We ran PBEsol+SOC on MnSi2 (space group P6422) and found that its DOS near EF (about ±0.2 eV) is 0.389 states/eV per atom, its maximum atom-resolved spin moment is 1.060 μB and its largest orbital moment magnitude on any atom is 0.004 μB.
When Ti2SSe2Te (space group P3m1) is calculated with r²SCAN+D3(BJ), the DOS near EF (about ±0.2 eV) is 0.325 states/eV per atom.
When MoP (molybdenum phosphide) (space group P-6m2) is calculated with LDA, the DOS near EF (about ±0.2 eV) is 0.379 states/eV per atom and the average band velocity magnitude at EF is 6.384 10⁵ m/s.
When AlTi4SiC2 (space group P-6m2) is calculated with r2SCAN, the DOS near EF (about ±0.2 eV) is 0.377 states/eV per atom.
When RhLaAs (space group P63/mmc) is calculated with LDA, the DOS near EF (about ±0.2 eV) is 0.989 states/eV per atom.
We ran r²SCAN+SOC on ordered YSb0.2P0.8 (space group Immm) and found that its DOS near EF (about ±0.2 eV) is 0.098 states/eV per atom.
We ran r²SCAN+rVV10 on AuRh2Ge (space group P4/mmm) (cell parameters taken from Rh2CuGe) and found that its DOS near EF (about ±0.2 eV) is 0.441 states/eV per atom and its average band velocity magnitude at EF is 4.359 10⁵ m/s.
When InAlBi2 (space group R3m) is calculated with r2SCAN, the DOS near EF (about ±0.2 eV) is 0.034 states/eV per atom.
We ran LDA on Zn2Pt2Ba (space group I4/mmm) and found that its DOS near EF (about ±0.2 eV) is 0.381 states/eV per atom.
We ran MS1 on ZnCdSr (space group P4/nmm) and found that its DOS near EF (about ±0.2 eV) is 0.635 states/eV per atom.
We ran AM05 on NbMoSi4 (space group C2/m) and found that its DOS near EF (about ±0.2 eV) is 0.285 states/eV per atom.
When TaSiP2 (space group Amm2) is calculated with rVV10, the DOS near EF (about ±0.2 eV) is 0.399 states/eV per atom and the average band velocity magnitude at EF is 4.140 10⁵ m/s.
When AlY3N (space group Pm-3m) (+1.6% biaxial strain parallel to (111)) is calculated with r2SCAN, the DOS near EF (about ±0.2 eV) is 0.411 states/eV per atom, the direction-averaged ωp is 3.176 eV, the intraband plasma frequency ωp (E ∥ ab) is 3.169 eV, the unscreened plasma frequency along c is 3.192 eV, the product of resistivity and electron mean free path, averaged over directions is 22.37 10⁻¹⁶ Ω m² and the ρλ perpendicular to the c-axis is 22.39 10⁻¹⁶ Ω m².
When InOsOCl4 (space group C2/m) is calculated with SCAN+rVV10, the DOS near EF (about ±0.2 eV) is 0.306 states/eV per atom.
When TiSnPtSe6 (space group P3m1) (+1.2% biaxial strain in the (0001) plane) is calculated with optB88-vdW, the DOS near EF (about ±0.2 eV) is 0.281 states/eV per atom, the E(ε) − E(0) is 2.641 meV/atom and the ⟨σ∥⟩ (tension positive) is 1.494 GPa.
When MoCuAl (space group Imma) is calculated with HISS, the DOS near EF (about ±0.2 eV) is 0.264 states/eV per atom.